chalcopyrite BeSnAs2, gap: HSE06, wavelength: 1550, thickness: 500
functional: r2SCAN with independent particles and HSE06's gap
polarization-dependent absorption edge shift: 0.11 eV
optical absorption coefficient α at 1550 nm: 0.00 per μm
maximum theoretical power conversion efficiency (PCE) of a solar absorber layer 500 nm thick: 18.4 %
ε_∞ (IPA): 10.88